Formula & Symmetry & System & Method & Remark & Result & measured \\
\hline
MgGeSb$_{2}$ & #33 & - & r2SCAN meta-GGA & - & hole mass (harmonic mean over directions) 0.164 m_e & - \\
Al4PAs3 & Pmm2 & on the lattice of Ga4PAs3 & r2SCAN meta-GGA & - & theoretical smallest direct gap 1.751 eV & - \\
SnGe$_{2}$Se$_{2}$Te & #71 & - & MACE-MPA-0 (machine-learned potential) & - & energy of formation -0.22 eV/atom & - \\
WB4 & Immm & - & r2SCAN meta-GGA & - & density 8.821 g/cm³; mean distance to the nearest neighbour 1.872 Å; lattice constant a 2.976 Å; lattice constant b 4.974 Å; lattice constant c 5.776 Å; mean distance from the W site to its 12 nearest neighbours 2.283 Å & WB4 (P63/mmc): density 10.158 g/cm³ \\
CuMnO$_{2}$ & #12 & +1.8% shear deformation between [001] and [010] & r2SCAN meta-GGA & not the ground state & net moment 1.00 μB/atom & - \\
SnSe$_{2}$ & - & two-dimensional structure & r2SCAN meta-GGA & - & mean electron mass 0.33 m_e & - \\
ZnHgSSe & #160 & lattice fixed to that of CdHgSSe & HSE06 hybrid DFT & - & theoretical smallest direct gap 0.942 eV & - \\
TaWMo$_{2}$Se$_{8}$ & #187 & (11$\bar{2}$0)-plane biaxial strain: -1.5% & DFT-LDA & - & theoretical band gap 0.00 eV & - \\
Co$_{5}$NiSi$_{3}$ & #38 & - & DFT (PBEsol) & - & density of states within about 0.2 eV of the Fermi level 0.918 states/eV per atom; spin polarisation near the Fermi level -43.50 %; largest spin moment on one atom 0.941 μB & - \\
La$_{3}$TiAl$_{2}$O$_{9}$ & #123 & - & r2SCAN meta-GGA & - & density of states within about 0.4 eV of the Fermi level 0.159 states/eV per atom; spin polarisation near the Fermi level 47.82 %; largest spin moment on one atom 0.562 μB & - \\
LiCaGa2 & F-43m & - & DFT (PBEsol) & - & energy of formation -0.28 eV/atom & - \\
Hg2Be3S2Se3 & R3m & - & PET-OMat-S (machine-learned potential) & - & shear modulus (Hill average) 29.45 GPa; Young's modulus (Hill average) 75.69 GPa; Poisson's ratio (Hill average) 0.285; longitudinal speed of sound in a polycrystal 4.105 km/s; transverse speed of sound in a polycrystal 2.250 km/s; elastic Debye temperature 271.5 K & - \\
Hf2TaS2Se4 & - & sheet, -0.75% biaxial strain in its plane & DFT (PBE) & - & work function 5.03 eV & - \\
Ba$_{4}$Fe$_{2}$In$_{2}$O$_{9}$ & #69 & - & PBE+U & - & net moment 0.00 μB/atom & - \\
Pt$_{5}$Pd$_{3}$Si$_{8}$ & #6 & +2% uniaxial strain parallel to [001] & PET-OMAD-S (machine-learned potential) & - & volume 14.8 Å³/atom & - \\
Na$_{3}$As & #225 & - & HSE06@PBE & - & theoretical band gap 0.85 eV & - \\